First-principles data

Calculations on a Zn atom (bonded to 2 Cl, and to 2 O of the surface) of intact adsorbed ZnCl2 on amorphous InGaZnO4 surface at a coverage of 6.9 OH per nm² (surface concentration Γ = 0.86 nm⁻²) with HSE06 ΔSCF on r²SCAN+rVV10 geometries (remark: its lab check passed, but had no case like this; one small patch, and a learned potential made the glass; the surface is metastable, as it has a lower form; a bond of the surface opens) yield a core-level Zn 2p3/2 binding-energy shift (relative to the substrate's own line) of 1.22 eV.
With transition-state theory on HSE06-D3(BJ)//r²SCAN+rVV10, we obtain for acetic acid adsorbed on methylated amorphous SiO2 with 2.8 Si-CH3/nm² and 1.4 OH/nm² (model of SiOCH) (10 Pa gas pressure, 1.45 nm² cell) (remark: not checked against measurements; a lower, reacted state exists; one patch of a glass that a learned potential made; the slab may have a lower form) a log10 of the equilibrium fractional coverage by the intact molecule, ignoring reactions (250 °C) of -5.4.
With detailed balance with unit sticking on r²SCAN+rVV10//rev-vdW-DF2, we obtain for the SiF(CH3)3/W(110) adsorption system (remark: the same calculation in rev-vdW-DF2 missed its lab check on binding energies) a log10 of the desorption rate constant in s⁻¹ (200 °C) of 9.1, a log10 of the desorption rate constant in s⁻¹ (300 °C) of 10.2 and a log10 of the desorption rate constant in s⁻¹ (400 °C) of 10.9.
Calculations on (Gd, Ta) co-doped monoclinic HfO2 (P21/c) with 6.25% Gd and 6.25% Ta on the cation sites (fully relaxed Hf28Gd2Ta2O64 supercell, one special quasi-random structure) with DFT-LDA (remark: not checked against measurements) yield a shortest edge of the pseudocubic cell of 5.063 Å, a middle edge of the pseudocubic cell of 5.159 Å and a longest edge of the pseudocubic cell of 5.223 Å.
Calculations on the reaction O-H* + HfCl4 → O-HfCl3* + HCl at a full inhibitor layer of aniline (bound by aniline + OH* → C6H6N* + H2O; 4.2 per nm²) on Cu2O(100) with a bridging OH density of 5.6 nm⁻², as a model of the native oxide on Cu (1.43 nm² surface unit cell) with optB88-vdW//r²SCAN+rVV10 (remark: not checked against measurements) yield a transition-state energy (relative to the separated reactants) of 1.39 eV, an activation barrier (from the adsorbed state) of 1.93 eV, a shift of the transition-state energy by the inhibitor (inhibited less uninhibited surface, each at its best site) of 2.07 eV, a reaction energy (from the separated reactants to the adsorbed products) of 1.24 eV and a reaction energy (from the separated reactants to the separated products) of 0.91 eV.
Calculations on a self-supporting film (orientation (100), thickness 0.95 nm) of metallic rhodium (space group Fm-3m) (5-layer slab at 300 K, current in the [001] direction) with RPBE on rescaled r²SCAN geometries (remark: not checked against measurements) yield a ballistic conductance per width of 22.8 G₀/nm, a ballistic conductance per cross-sectional area of 1.83 ×10¹⁵ S/m², a ratio to the bulk's ballistic conductance per area of 0.788 and a ratio to the bulk's conductivity (at the same constant relaxation time) of 0.578.
Calculations on gaseous Rh(NMe2)3⁻ (doublet, anion of: tris(dimethylamido)rhodium) with ωB97X-D3(BJ) yield a Hirshfeld charge on the Rh atom of 0.28 e, a least positive Hirshfeld charge on one dimethylamido ligand of -0.46 e, a most positive Hirshfeld charge on one dimethylamido ligand of -0.37 e, a Hirshfeld spin population on the Rh atom of 0.70, a lowest Hirshfeld spin population on one dimethylamido ligand of 0.07 and a highest Hirshfeld spin population on one dimethylamido ligand of 0.12.
With PBE0-D3(BJ)//ωB97X-D3(BJ), we obtain for the gas-phase dissociative ionization e⁻ + WPhCl5 → WPhCl4 + Cl⁺ + 2 e⁻ (remark: not checked against measurements) a thermochemical threshold energy at 0 K of 14.83 eV.
Calculations on a Ga atom (bonded to 6 O; to 5 O without the defect; 3.87 Å from the defect) at an O vacancy holding one H (charge -1; as H on metal; the missing O was bonded to 1 In and 2 Ga; nearest metals Ga at 1.7 Å, In at 1.8 Å, Ga at 2.3 Å, Ga at 3.2 Å and Ga at 3.3 Å) in amorphous In-Ga-Zn oxide (In:Ga:Zn = 1:4:1) with HSE06 on r²SCAN geometries (remark: such values missed their lab check; a learned potential made the glass; metals trap two of the electrons, and in HSE06 such forms are almost never as stable as charge +1; the sign means little, as η is near 1) yield a quadrupole coupling C_Q of ⁷¹Ga of -13.4 MHz.
With r²SCAN, we obtain for a Zn atom (bonded to 3 O and 1 H; to 4 O without the defect; 1.65 Å from the defect) at an O vacancy holding one H (charge -1; as H on metal; the missing O was bonded to 2 In and 2 Zn; nearest metals Zn at 2.0 Å, Zn at 2.1 Å, In at 2.1 Å, In at 2.3 Å and In at 3.7 Å) in a-InGaZnO (In:Ga:Zn = 5:1:6) (remark: not checked against measurements; a learned potential made the glass; metals trap two of the electrons, and in HSE06 such forms are almost never as stable as charge +1; includes a lasting rearrangement of the glass; without the cell's charged background, about 0.2 eV higher per unit of positive charge; with the core hole its sign may differ) an initial-state Zn 1s binding-energy shift (relative to its element's mean in the defect-free film) of 0.88 eV and an initial-state Zn 1s binding-energy shift (relative to the same atom without the defect) of 0.65 eV.
With ωB97M-V/C-PCM//B3LYP-D4 with no outer waters, we obtain for the aqueous equilibrium [Co(H2O)6]²⁺ + C2H4O7P2⁴⁻ ⇌ [Co(C2H4O7P2)(H2O)4]²⁻ + 2 H2O (ligand, in any protonation state: 1-hydroxyethane-1,1-diphosphonate) (remark: the same calculation in ωB97M-V/SMD missed its lab check) a log10 of the binding constant at 25 °C of 43.0.
Calculations on δ-Ni2Si(100) (axes b < a < c), Ni-terminated: cyclo[CH(SiH)CHCHCHCH]* → cyclo[CH(Si)CHCHCHCH]* + H* with harmonic transition-state theory on rev-vdW-DF2 (remark: this method missed its lab check on barriers) yield a log10 of the forward rate constant in s⁻¹ (200 °C) of 13.0, a log10 of the forward rate constant in s⁻¹ (300 °C) of 13.1, a log10 of the forward rate constant in s⁻¹ (400 °C) of 13.1 and a log10 of the backward rate constant in s⁻¹ (300 °C, per site at unit coverages) of 11.4.